- zinc-blende boron nitride, (C$_{N}$ + C$_{N}$) complex, charge -1, spin 1/2, about C2v symmetry, nucleus: B with 4 N at 1.55 to 1.57 Å, 3.05 Å from the atom with the most spin, mean of 4 alike: r2SCAN on HSE06 geometries (remark: in a test radical the isotropic part was over 25% off the all-electron value) isotropic ¹¹B hyperfine coupling constant 1.06 MHz, dipolar hyperfine coupling T of ¹¹B (A∥ = a$_{iso}$ + 2T) 0.73 MHz